Calculated properties

According to DFT (r2SCAN), the yttrium aluminum germanide Y2AlGe2 (space group Immm, no. 71) has a volume of 21.3 Å^3/atom.
According to r2SCAN+U, NiTeO3 (space group P63, no. 173) has a crystallographic density Dx of 5.46 g/cm³ and a decomposition energy (negative if stable) of 33 meV per atom.
At the the RPA on the bulk modulus (on r2SCAN's orbitals) level, Sc2RhIr11Sn2B2 (space group P4mm) shows a RPA bulk modulus of 263 GPa.
At the DFT (r2SCAN) level, B2O3 (space group Fdd2, no. 43) shows a crystallographic density Dx of 1.57 g/cm³, a decomposition energy (negative if stable) of 27 meV per atom and an E_coh per atom of 6.70 eV per atom. Measurements on B2O3 (amorphous) find a density of 1.81 g/cm³ (298 K). Measurements on B2O3 (phase not stated) find a cohesive energy of 6.5206 eV per atom (298.15 K, enthalpy of atomisation at 298 K).